According to HSE12s, tetragonal InMnSn (P4/nmm) has a D(E) averaged from about 0.4 eV below to about 0.4 eV above EF of 0.294 states/eV per atom, a degree of spin polarisation around EF of 3.65 % and a maximum local spin moment of 4.574 μB.
At the r2SCAN+SOC level, tetragonal BaYLi2 (P4/mmm) shows a D(E) averaged from about 0.4 eV below to about 0.4 eV above EF of 1.171 states/eV per atom.
At the DFT-LDA level, orthorhombic PtAg (Fddd) shows a D(E) averaged from about 0.4 eV below to about 0.4 eV above EF of 0.871 states/eV per atom.
According to DFT-LDA, orthorhombic ZrCu2Si2 (Fmmm) has a D(E) averaged from about 0.4 eV below to about 0.4 eV above EF of 0.242 states/eV per atom.
At the GGA-PBEsol level, rhombohedral Sn7Si3C4 (R3m) shows a D(E) averaged from about 0.4 eV below to about 0.4 eV above EF of 0.342 states/eV per atom.
At the MVS level, monoclinic Mg3Pd6Ag2Au (C2/m) (-0.8% biaxial strain in the (001) plane) shows a D(E) averaged from about 0.4 eV below to about 0.4 eV above EF of 0.294 states/eV per atom.
According to r2SCAN+SOC, tetragonal RhAl5 (I4/mcm) has a D(E) averaged from about 0.4 eV below to about 0.4 eV above EF of 0.289 states/eV per atom.
At the rev-vdW-DF2 level, rhombohedral InGa3PSb3 (R3m) shows a D(E) averaged from about 0.4 eV below to about 0.4 eV above EF of 0.094 states/eV per atom.
According to PBEsol+SOC, tetragonal Mn4Ru2Al3Ga3 (I4/mmm) has a D(E) averaged from about 0.4 eV below to about 0.4 eV above EF of 0.766 states/eV per atom, a maximum local spin moment of 2.596 μB and a largest orbital moment magnitude on any atom of 0.041 μB.
According to AM05, orthorhombic WGe5C6 (C222) (at 3 GPa) has a D(E) averaged from about 0.4 eV below to about 0.4 eV above EF of 0.324 states/eV per atom.
According to MS1, trigonal TiNb2Ir9 (P-3m1) has a D(E) averaged from about 0.4 eV below to about 0.4 eV above EF of 0.471 states/eV per atom.
According to GGA-PBEsol, Sc2AsSe (C2/m) has a D(E) averaged from about 0.4 eV below to about 0.4 eV above EF of 0.417 states/eV per atom.